{"compound": "AgZn2BO4", "space_group": "I-42m", "system": "neutral vacant oxygen site, O-rich", "method": "r2SCAN+rVV10", "defect formation energy [eV]": 3.76}
{"compound": "HgBeSe2", "space_group": "I-42d", "system": "neutral vacant mercury site, Hg-rich", "method": "r2SCAN+rVV10", "defect formation energy [eV]": 2.35}
{"compound": "LaThPd6", "space_group": "P4/mmm", "system": "neutral vacant palladium site, Pd-rich", "method": "r2SCAN meta-GGA", "defect formation energy [eV]": 1.52}
{"compound": "Hf5Ga3", "space_group": "P63/mcm", "system": "neutral vacant hafnium site, Hf-rich", "method": "r2SCAN meta-GGA", "defect formation energy [eV]": 2.70}
{"compound": "BiCu3S3", "space_group": "P212121", "system": "neutral vacant bismuth site, Bi-rich", "method": "r2SCAN+rVV10", "defect formation energy [eV]": 1.55}
{"compound": "GaCrO3", "space_group": "R-3", "system": "neutral vacant gallium site, Ga-rich", "method": "r2SCAN meta-GGA", "defect formation energy [eV]": 6.23}
{"compound": "Li4Cu3Ni3Te2O16", "space_group": "R32", "system": "neutral vacant oxygen site, O-rich", "method": "r2SCAN meta-GGA", "defect formation energy [eV]": 0.62}
{"compound": "Pt3In4", "space_group": "R-3m", "system": "neutral vacant indium site, In-rich", "method": "r2SCAN meta-GGA", "defect formation energy [eV]": 1.49}
{"compound": "Ag2GeTe2S", "space_group": "Cmc21", "system": "neutral vacant silver site, Ag-rich", "method": "r2SCAN+rVV10", "defect formation energy [eV]": 0.26}
{"compound": "SbAsSe3", "space_group": "Pnma", "system": "neutral Sb vacancy, Sb-rich", "method": "r2SCAN+rVV10", "defect formation energy [eV]": 1.77}
{"compound": "Ru2FeSi", "space_group": "Fm-3m", "system": "neutral Ru vacancy, Ru-rich", "method": "r2SCAN+rVV10", "defect formation energy [eV]": 1.67}
{"compound": "Tl4SnI6", "space_group": "Pbam", "system": "neutral I vacancy, I-rich", "method": "r2SCAN+rVV10", "defect formation energy [eV]": 2.39}
{"compound": "Cd2GeS4", "space_group": "I-42m", "system": "neutral vacant sulfur site, S-rich", "method": "r2SCAN meta-GGA", "defect formation energy [eV]": 2.08}
{"compound": "rock-salt yttrium(III) nitride", "system": "neutral vacant nitrogen site, N-rich", "method": "r2SCAN+rVV10", "defect formation energy [eV]": 2.99}
{"compound": "Cd3Se2S", "space_group": "Cc", "system": "neutral vacant cadmium site, Cd-rich", "method": "r2SCAN+rVV10", "defect formation energy [eV]": 3.74}
{"compound": "TlCuHf2Se5", "space_group": "Cmcm", "system": "neutral vacant hafnium site, Hf-rich", "method": "r2SCAN+rVV10", "defect formation energy [eV]": 6.40}
{"compound": "HgPt2S3", "space_group": "P-3m1", "system": "neutral S vacancy, S-rich", "method": "r2SCAN+rVV10", "defect formation energy [eV]": 2.55}
{"compound": "Zr3SiC2", "space_group": "P63/mmc", "system": "neutral vacant silicon site, Si-rich", "method": "r2SCAN meta-GGA", "defect formation energy [eV]": 1.65}
{"compound": "Na2CuP", "space_group": "Cmcm", "system": "neutral vacant copper site, Cu-rich", "method": "r2SCAN meta-GGA", "defect formation energy [eV]": 1.50}
{"compound": "TmAlS3", "space_group": "Ama2", "system": "neutral vacant sulfur site, S-rich", "method": "HSE06+D3", "defect formation energy [eV]": 3.98}
{"compound": "barium cobalt niobate", "space_group": "P-3m1", "system": "neutral vacant oxygen site, O-rich", "method": "r2SCAN+U", "defect formation energy [eV]": 5.97}
{"compound": "Sc3CuN", "space_group": "Imma", "system": "neutral vacant nitrogen site, N-rich", "method": "r2SCAN meta-GGA", "defect formation energy [eV]": 4.43}
{"compound": "Heusler ScPd2Al", "space_group": "Fm-3m", "system": "neutral vacant palladium site, Pd-rich", "method": "r2SCAN meta-GGA", "defect formation energy [eV]": 1.51}
{"compound": "Sc2InSe", "space_group": "P4/nmm", "system": "neutral vacant selenium site, Se-rich", "method": "r2SCAN meta-GGA", "defect formation energy [eV]": 4.24}
{"compound": "NiWO4", "space_group": "P2/c", "system": "neutral O vacancy, O-rich", "method": "r2SCAN+U", "defect formation energy [eV]": 5.33}
{"compound": "In3AsTe3", "space_group": "Cm", "system": "neutral vacant tellurium site, Te-rich", "method": "r2SCAN+rVV10", "defect formation energy [eV]": 1.03}
{"compound": "ZnNiGeO4", "space_group": "Pnma", "system": "neutral vacant oxygen site, O-rich", "method": "r2SCAN+U", "defect formation energy [eV]": 3.86}
{"compound": "AgZn3GaS5", "space_group": "P1", "system": "neutral vacant sulfur site, S-rich", "method": "r2SCAN meta-GGA", "defect formation energy [eV]": 2.86}
{"compound": "Mn2FeAl3", "space_group": "P4/mmm", "system": "neutral vacant iron site, Fe-rich", "method": "r2SCAN meta-GGA", "defect formation energy [eV]": 0.91}
{"compound": "mercuric tungstate", "space_group": "C2/c", "system": "neutral vacant oxygen site, O-rich", "method": "r2SCAN meta-GGA", "defect formation energy [eV]": 3.21}
{"compound": "purpurite (manganese(III) orthophosphate)", "system": "neutral vacant manganese site, Mn-rich", "method": "r2SCAN+U", "defect formation energy [eV]": 8.85}
{"compound": "V2WO6", "space_group": "P42/mnm", "system": "neutral vacant oxygen site, O-rich", "method": "r2SCAN meta-GGA", "defect formation energy [eV]": 5.09}